When an O atom (neighbours Zn at 1.87 Å (which has 4 O), Zn at 1.99 Å (5 O), In at 2.02 Å (5 O); 3.66 Å from the defect) at an O vacancy holding one H (charge -1; as H on metal; the missing O was bonded to 1 Ga and 2 Zn; nearest metals Zn at 1.8 Å, Zn at 2.5 Å, Ga at 2.7 Å, Zn at 3.4 Å and Ga at 3.8 Å) in a-InGaZnO$_4$ at a low density of 5.53 g/cm³ is calculated with r²SCAN ΔSCF (remark: not checked against measurements; a learned potential made the glass; metals trap two of the electrons, and in HSE06 such forms are almost never as stable as charge +1; without the cell's charged background, about 0.2 eV higher per unit of positive charge), the core-level O 1s binding-energy shift (relative to its element's mean in the defect-free film) is -1.02 eV.